First-principles data

Within HISS+SOC, Au1 Br2 Cl2 K2 in Cmmm, no. 65 is found to have a theoretical band-gap energy of 0.00 eV.
ordered SrSn<sub>0.5</sub>Si<sub>0.5</sub>O<sub>3</sub> in P2<sub>1</sub>, no. 4 was studied in HSEsol, where its theoretical band-gap energy equals 4.27 eV.